GeAs₂Te₄ in R-3m, no. 166 by HSE06 hybrid DFT => calculated band gap 0.46 eV